Computed values

Crystal & Symmetry & System & Method & Remark & Result \\
\hline
Pd$_{5}$YTe & P4/mmm & neutral yttrium self-interstitial ($\mathrm{Y_{i}}$), 28-atom host supercell & r²SCAN+SOC & - & mean density of states in a window of roughly ±0.4 eV centred on E$_{F}$ 0.342 states/eV per atom \\
(10$\bar{1}$0) AlIrLu surface & P$\bar{6}$2m & slab thickness = 12.0 Å & vdW-DF-C09 & - & WF 2.91 eV \\
Cu$_{2}$LuLaO$_{2}$Se$_{2}$ & P4mm & neutral copper on the lutetium site ($\mathrm{Cu_{Lu}}$), 32-atom cell, μ$_{i}$ = μ$_{i}$(pure element) & WC & doubtful: it includes the strain energy of another functional's geometry & energy of formation 7.13 eV \\
Mg8PdAu2 & Immm & (001) surface, 12.5 Å film & v2-sregTM & - & mean density of states in a window of roughly ±0.2 eV centred on E$_{F}$ 0.387 states/eV per atom \\
K3Ag2F7 & Ccce & Cu substituting for Ag, 1 in 4 & PBEsol & - & mean density of states in a window of roughly ±0.4 eV centred on E$_{F}$ 0.245 states/eV per atom; spin polarization around the Fermi energy -0.81 % \\
H$_{3}$Fe$_{2}$O$_{3}$Cl & R$\bar{3}$m & - & r2SCAN & - & largest on-site spin moment 3.598 μB \\
PdRuZr$_{4}$ & P4/mmm & neutral vacancy on the zirconium sublattice ($\mathrm{V_{Zr}}$) (13-fold site), 24-atom host supercell & r2SCAN & - & average outward breathing displacement of the defect's nearest neighbours -0.018 angstrom; max. displacement of host atoms 0.286 angstrom \\
CdK$_{2}$CsF$_{5}$ & Immm & neutral potassium self-interstitial ($\mathrm{K_{i}}$), 36-atom host supercell & r2SCAN & - & calculated maximum gap around the Fermi energy 5.066 eV; calculated HOMO-LUMO energy gap ΔE$_{HL}$ 0.000 eV \\
B1 CaO & - & germanium dopant on an oxygen site ($\mathrm{Ge_{O}}$), 6.25% Ge-doped & HSE06 & - & calculated HOMO-LUMO energy gap ΔE$_{HL}$ 0.351 eV; net spin magnetisation per cell 2 μB; largest on-site spin moment 0.723 μB \\
Mg4AgIn5 & P4/mmm & - & LDA & doubtful: it includes the strain energy of another functional's geometry & formation energy from the elements -0.11 eV per atom \\
Mo$_{5}$Nb$_{2}$Ti & I4/mmm & chromium dopant on a molybdenum site ($\mathrm{Cr_{Mo}}$) (next to 2 Mo, 4 Nb and 2 Ti), 10% Cr-doped & r2SCAN & - & unit cell dimension a 6.337 angstrom; lattice parameter c 6.338 angstrom; average distance from the dopant site to its 8 nearest neighbors 2.723 angstrom; volumetric strain based on volume per atom -1.446 % \\
Mg2ZnAl3Sb3Te3 & Cm & - & PET-OMat-S+D3(BJ) (machine-learned potential) & - & volume 30.2 Å^3/atom \\